triclinic K₂CdO₁₀Se₂ (P1̄)
functional: r2SCAN
energy above hull: 17 meV/atom
cohesive energy: 3.52 eV/atom
density: 3.49 g/cm³